DFT results

| formula | functional | remark | result |
|---|---|---|---|
| Pnma NiSi (001)/Fm-3m NaCl (100) interface | r2SCAN+rVV10 with HSE06 band edges | this method failed a lab check: a barrier's change between two metals on one substrate | n-type Schottky barrier 2.32 eV; p-type Schottky barrier 4.37 eV |
| film of P6<sub>3</sub>/mmc Ti<sub>3</sub>SiC<sub>2</sub> (0001) on P-4m2 Ga<sub>2</sub>AsP (100) [zincblende (110)] | r2SCAN+rVV10 | - | minimum atom–atom distance between film and substrate 2.39 Å; interface dipole (ID) 0.39 eV |